First-principles data

When the aqueous-phase reaction between SiH2(CH3)(SiH2OH) and HF forming SiH3(CH3) and SiH2F(OH) (undissociated solutes at 1 mol L⁻¹ in pure water, no explicit solvent molecules) is calculated with ωB97M-V/SMD//B3LYP-D4 (remark: checked against only a few measurements; the continuum hydrates HF too weakly), the free-energy change ΔG from reactants to products at 25 °C is -156.4 kJ/mol and the ΔE_rxn (electronic) is -150.9 kJ/mol.
When the ALD surface step Al(N(CH3)2)(C2H5)* → Al(C2H5)* + N(CH3)2* on the Al/Sc-terminated Al3Sc(111) slab is calculated with optB88-vdW//rev-vdW-DF2 (remark: this method puts whole depositions too far uphill), the surface reaction energy ΔE, each adsorbate in its own cell is 0.40 eV.
When the gas-phase ion-pair formation e⁻ + MoCl4(OtBu) → MoCl3(OtBu)⁺ + Cl⁻ + e⁻ is calculated with ωB97M-V//ωB97X-D3(BJ) (remark: not checked against measurements), the 0 K thermochemical limit for the reaction is 6.60 eV.
We ran RPBE-D3//r2SCAN+rVV10 on AlCl3 on the SrO-terminated, hydroxylated tetragonal SrTiO3(001) surface (3.3 nm⁻² OH bridging two Sr atoms, 3.3 nm⁻² lattice OH) (coverage 0.83 × 10¹⁴ cm⁻², molecular state) (remark: not checked against measurements; the real surface's reconstruction is left out; the surface is metastable, as it has a lower form) and found that its adsorption energy referenced to half a gas-phase Al2Cl6 molecule is -2.97 eV.
When Cr at the As position in α-As2Te3 (Wyckoff position 4i, 6-fold coordinated by Te, average bond length 2.87 Å) is calculated with DD-RSH-CAM (remark: a charge may not be stable; this method missed its lab check), the q_max (stable charge states) is 0.00 e and the lower end of the stable charge-state range is -1 e.
We ran r2SCAN+rVV10//rev-vdW-DF2 on the reaction Ru(EtCp)2* → Ru(EtCp)* + (EtCp)* on Ru(0001) precovered with 1.3 (EtCp) per nm² (A = 1.59 nm²) (remark: the same calculation in rev-vdW-DF2 missed its lab check on clean surfaces' barriers; DFT didn't follow the whole path) and found that its activation energy from the adsorbed reactant is 1.54 eV and its transition-state energy relative to the gas-phase reactant is 0.11 eV.
We ran r2SCAN+rVV10 on the band of the O-H stretch of hydrogen-bonded OH bonded to Si (the higher in wavenumber of 2 such; 2 modes per cell) on amorphous SiO2 with a surface OH density of 4.1 nm⁻² (simulation cell of 1.5 nm²) (remark: not checked against measurements; one small patch, and a learned potential made the glass) and found that its surface-normal component of the infrared intensity per cell is 22 km/mol.
When P at the Te position in rhombohedral Sb2Te3 (at the 6c position, 3 × Sb at ⟨d⟩ = 3.00 Å) is calculated with DD-RSH-CAM + a hydrogenic model with r2SCAN's band mass (remark: an unsure finite-size correction; spin-orbit coupling matters here, and is left out; this method missed its lab check), the (0/−1) defect level above the top of the valence band is 0.00 eV and the (0/−1) defect level below the bottom of the conduction band is 0.28 eV.
When randomly placed Al atoms on Ni sites in Ni2Al3 (space group P-3m1, No. 164) (12.0 defects per 100 lattice sites, i.e. 30% of the Ni sublattice) is calculated with r2SCAN on PBEsol geometries (remark: many defects may have changed form on relaxing), the N(EF) is 0.30 states/(eV atom).
We ran dielectric-dependent range-separated hybrid r2SCAN on a double Se vacancy on adjacent sites of the same plane in free-standing monolayer 1T-ZrSe2 (remark: a shallow level, mostly set by the cell's size; depends on the cell's size; an unsure charge correction; such values missed their lab check) and found that its (+2/+1) defect level above the top of the valence band is 1.07 eV, its (+2/+1) defect level below the bottom of the conduction band is 0.75 eV and its position of the +2/+1 defect transition level relative to E_vac is -5.43 eV.
We ran DFT-LDA on Er-doped wurtzite AlN with Er on 25% of cation sites (zero pressure, one Al36Er12N48 SQS) and found that its longitudinal bulk acoustic wave velocity along the c axis, open circuit is 7.35 km/s.
We ran PBEsol (partly with r2SCAN force constants) + T-matrix and Boltzmann transport on the Mg interstitial in wurtzite AlN (q = +2, defect density 1×10²⁰ cm⁻³, without phonon-carrier scattering, orientational average) (remark: the same calculation in r2SCAN missed its lab check on dopants that give free carriers; the defect's scattering is probably a little low) and found that its κ_lat(200 K) is 262 W/(m K), its κ_lat(400 K) is 122 W/(m K) and its κ_lat(600 K) is 83.4 W/(m K).
We ran r²SCAN on an interstitial N2 molecule in amorphous In-Ga-Zn oxide (In:Ga:Zn = 2:3:1) (at a site beside a void where it rests at charge 0 as an N2 molecule, with N bonded to In at 2.53 Å, and N bonded to no metal, Fermi level at the conduction band minimum, against N2 gas) (remark: a learned potential made the glass; not checked against measurements; without dispersion; one site in one model) and found that its formation energy of the defect in the 0 charge state is 1.21 eV.
We ran transition-state theory on ωB97M-V//r2SCAN+rVV10 on the reaction O-H* + HfI4 → O-HfI3* + HI at a full inhibitor layer of bis(dimethylamino)dimethylsilane (bound by SiMe2(NMe2)2 + H* → SiC4H12N* + C2H7N; 1.7 per nm²) on a-HfO2 (6.7 OH/nm²) (1.19 nm² supercell, gas pressure 10 Pa) (remark: not checked against measurements; includes a rearrangement of the surface; one patch of a glass that a learned potential made; other bonds change too; with estimated vibrations) and found that its Ea for desorption of the gaseous product (Arrhenius, 250 °C) is 0.33 eV and its lg(k_des/s⁻¹) for gaseous product desorption, T = 250 °C is 12.4.
We ran RPBE on Si-site Cl at the Σ11 symmetric tilt grain boundary with (113) boundary plane and [1-10] tilt axis in fluorite NiSi2 (area per solute atom of 0.72 nm²) (remark: not checked against measurements) and found that its solute segregation energy to the energetically preferred site from a substitutional site in bulk NiSi2 (negative if bound) is -1.66 eV.
When the reaction N-H* + Ru(EtCp)2 → N-Ru(EtCp)* + EtCpH (Ru(EtCp)2 = bis(ethylcyclopentadienyl)ruthenium) at a full inhibitor layer of butanoic acid (bound by nPrCOOH + NH2* → C4H7O2* + NH3; 4.3 per nm²), less one molecule per cell, on amorphous Si3N4, surface groups: 4.3 NH2/nm² + 4.3 NH/nm² (supercell area of 1.16 nm²) is calculated with HSE06-D3(BJ)//r2SCAN+rVV10 (remark: not checked against measurements; its edge-sharing tetrahedra may be unusually reactive; one patch of a glass that a learned potential made; the separated products may be too high; the slab has a lower form), the overall reaction energy, separated reactants to separated products is 2.45 eV.
We ran HSE06 (partly with r2SCAN force constants) + T-matrix and Boltzmann transport on Cr at the Si position in 4H-SiC (4H structure, hexagonal Si lattice site, charge-neutral, spin moment 2 μB, orientation-averaged) (remark: the same calculation in r2SCAN missed its lab check; leaves out scattering by the defect's spin or reorientation; from a small supercell, whose images affect the defect strongly) and found that its lattice thermal conductivity κL (300 K, 1e17 defects/cm³) is 471 W/(m K), its κ_lat(300 K) at a defect concentration of 1×10¹⁸ cm⁻³ is 463 W/(m K), its lattice thermal conductivity at 300 K for a defect concentration of 1 × 10¹⁹ cm⁻³ is 412 W/(m K), its lattice thermal conductivity at 300 K for a defect concentration of 1 × 10²⁰ cm⁻³ is 264 W/(m K) and its κL at 300 K with 1 × 10²¹ defects/cm³ is 124 W/(m K).
We ran r2SCAN-D4//ωB97X-D3(BJ) on gaseous CrCp (name: (cyclopentadienyl)chromium) and found that its vertical ionization energy is 6.42 eV and its IE_ad is 6.28 eV.
We ran HSE06 on r2SCAN geometries on an O atom (bonded to 1 Ga and 2 Zn; 2.78 Å from the defect) at interstitial H (charge -1; as H on metal; nearest metals Zn at 1.7 Å, In at 2.0 Å, Ga at 2.4 Å, Zn at 3.0 Å and Ga at 3.1 Å) in InGaZnO4 (amorphous, quench rate = 3 K/ps) (remark: such values missed their lab check; a learned potential made the glass; usually not the lowest form at this charge) and found that its ¹⁷O QCC (C_Q) is 3.64 MHz.
When rutile TiO2 with 3 Sc for Ti and 1 interstitial Sc in 12 formula units (lowest arrangement found, stress-free, space group P1, the ideal rutile cell's axes a ≤ b) is calculated with GGA-PBEsol (remark: not checked against measurements; the rutile cell can't hold a distortion that may lower it), the unit cell parameter a is 4.716 Å, the b lattice parameter is 4.833 Å, the lattice parameter c is 2.990 Å, the volume per formula unit is 34.06 Å^3 and the maximum deviation from 90° of the angles between lattice vectors is 1.4 degrees.
We ran HSE06 on r2SCAN geometries on a Zn atom (neighbours O at 1.99, 2.01, 2.11, 2.12 and 2.30 Å; nearest metal Zn at 3.00 Å; 3.66 Å from the defect) at interstitial H (charge 0; as H on metal; nearest metals Zn at 1.7 Å, Zn at 1.8 Å, Ga at 3.1 Å, Ga at 3.2 Å and Zn at 3.7 Å) in In-Ga-Zn oxide (amorphous, 1:1:4 metal atomic ratio) (remark: a learned potential made the glass; the structure isn't a minimum in HSE06; the isotropic part lacks core polarization; this form is never the stable one in HSE06) and found that its ⁶⁷Zn Fermi contact coupling constant is -5.4 MHz, its ⁶⁷Zn hyperfine coupling Axx (smallest-magnitude principal value) is -4.5 MHz, its intermediate-magnitude principal value of the ⁶⁷Zn hyperfine tensor is -5.6 MHz and its largest-magnitude principal value of the ⁶⁷Zn hyperfine tensor is -6.2 MHz.
When an O atom (neighbours Zn at 1.92 Å (which has 4 O), Zn at 1.95 Å (4 O), Zn at 1.97 Å (3 O), In at 2.28 Å (6 O); 3.37 Å from the defect) at an O vacancy (charge +1; the missing O was bonded to 1 In and 2 Zn; nearest metals Zn at 1.7 Å, Zn at 2.0 Å, In at 2.4 Å, In at 3.4 Å and Zn at 3.6 Å) in amorphous ternary oxide containing indium and zinc in a mole ratio of 1 to 1 is calculated with LAK on r2SCAN geometries (remark: a learned potential made the glass; the structure isn't a minimum in HSE06; it may ionize in a larger cell; this form is never the stable one in HSE06), the site-projected s spin magnetisation (PAW sphere) is 0.005 electrons and the α minus β p-electron population in the atom's PAW sphere is 0.050 electrons.
When a Ga atom (neighbours O at 1.81, 1.83, 1.86 and 1.91 Å; nearest metal Ga at 3.02 Å; 2.25 Å from the defect) at an O vacancy (charge +1; the missing O was bonded to 3 Ga; nearest metals Ga at 1.9 Å, Ga at 2.3 Å, Ga at 2.5 Å, Ga at 2.7 Å and Ga at 2.9 Å) in amorphous Ga2O3 is calculated with r²SCAN (remark: not checked against measurements; a learned potential made the glass; the structure isn't a minimum in HSE06; this method's Ga and In couplings were 30 to 70% too small in two measured radicals; the isotropic part lacks core polarization; this form is never the stable one in HSE06), the ⁶⁹Ga Fermi-contact hyperfine constant is 54.9 MHz, the smallest-magnitude principal value of the ⁶⁹Ga hyperfine tensor is 52.4 MHz, the principal value of A(⁶⁹Ga) with the second-largest magnitude is 52.6 MHz and the largest-magnitude principal value of the ⁶⁹Ga hyperfine tensor is 59.6 MHz.
When a shorted capacitor of wurtzite Al0.67Sc0.33N (0001) on Pt(111) and under Ti-ended TiN(111) (8 cation planes thick, ordered alloy with zigzag chains of the rarer cation, fcc Pt and rock-salt TiN strained to fit the film, abrupt single-domain model) is calculated with r2SCAN+rVV10 (remark: not checked against measurements; the top electrode is strained by up to 5.6%), the interface-averaged electron Schottky barrier in the up-polarized state minus that in the down-polarized state is 0.34 eV, the energy difference between the two polarisation directions (upward minus downward) is 2.90 J/m^2 and the first-order estimate of the voltage applied to the top electrode for equal stability of both polarities is -1.29 V.
When HfO2:Nd (Pca2₁, 18.8% cation-site substitution, 4.69% of O sites vacant for charge balance) (zero pressure, one Hf26Nd6O61 SQS) is calculated with GGA-PBEsol (remark: not checked against measurements; the polar phase is strongly distorted), the ⟨ε∞⟩ is 4.99.
We ran r2SCAN on r2SCAN+rVV10 geometries on the reaction Si-CH3 + H2O → Si-OH + CH4 of one molecule with one Si-CH3 bond in organosilicate glass (SiCOH) with CH3/Si = 1/3 (Si30C10O55H30 model) (at one 1.83 Å bond picked as typical, with the attacked Si bonded to O at 1.61, O at 1.62, O at 1.64 and C at 1.83 Å, and the leaving C to 3 H and 1 Si at angles of 110°, 111° and 112° to the bond) (remark: the same calculation in r2SCAN+rVV10 missed its lab check on reaction energies; the glass is a bond-switching model) and found that its final-state energy relative to the free reactant molecule and pristine glass (by-product in the gas phase, negative if exoergic) is -1.21 eV.
We ran ωB97X-D3(BJ) on the encounter complex for gas-phase conversion of MoF6 and AlI3 into MoF5I and AlFI2 by ligand exchange (in the singlet electronic state) and found that its distance between the Mo and F atoms whose bond is broken in the reaction is 1.93 Å, its Mo-F Mayer bond order (bond broken by the reaction) is 0.55, its distance between the Al and I atoms whose bond is broken in the reaction is 2.46 Å, its Al-I Mayer bond order (bond broken by the reaction) is 1.18, its Mo–I distance (bond formed in the reaction) is 4.38 Å and its Mo-I Mayer bond order (bond formed by the reaction) is 0.03.
When an Ag-vacancy complex in fcc Au (in the energetically most favorable arrangement on its migration route) is calculated with RPBE (remark: a rival form or path lies close; the same calculation in PBEsol missed its lab check), the relaxation volume is -7.8 Å^3.
When the gas-phase reaction MoCpEt(CO)3 + H2 → MoCpH(CO)3 + C2H6 is calculated with r2SCAN-D4//PBE0-D3(BJ) (remark: not checked against measurements; oxidative addition wasn't searched), the Δ‡H (one step, 298 K, from separated reactants) is 178.0 kJ/mol.
When the 180° domain wall on the (11-20) plane in wurtzite ZnO (armchair IDB, -1% biaxial strain in the c-plane) is calculated with r2SCAN+rVV10 (remark: not checked against measurements), the domain-wall energy is 228.4 mJ/m², the DW migration barrier (whole wall, one step) is 154.3 mJ/m², the critical field for barrierless motion of the entire domain wall at 0 K is 19 MV/cm and the ΔP across the domain wall is 179.4 μC cm⁻².
When the initial uptake of methylsilane with no inhibitor on clean p(2×2)-reconstructed Si(100) surface with asymmetric dimers compared with amorphous Al2O3 bearing 7.2 OH groups per nm² (p_precursor = 10 Pa) is calculated with transition-state theory on rev-vdW-DF2//r2SCAN+rVV10 (no better than guessing on published processes) (remark: this method missed its lab check on sticking probabilities; first steps on ideal surfaces, not a film's selectivity; one patch of a glass that a learned potential made; the slab has a lower form; this approach missed its lab check on selectivity; uptake on Al2O3 may be too high; uptake on bare Si may be too low), the rate of uptake on bare silicon normalised to that on Al2O3 (log10 of the ratio, 400 °C) is 5.3 and the rate of uptake on bare silicon normalised to that on Al2O3 (log10 of the ratio, 500 °C) is 4.4.
We ran HSE06-D3(BJ)//r2SCAN+rVV10 on the reaction H* + H* → H2(g) (recombinative desorption) at the two atoms of one dimer (Ge-H and Ge-H) on otherwise clean 2×1-reconstructed Ge(001) under an in-plane strain of +1.5% (surface supercell of 2.64 nm²) (remark: r2SCAN+rVV10 missed its lab check on barriers) and found that its barrier height is 2.01 eV and its reverse barrier from the adsorbed products is 0.89 eV.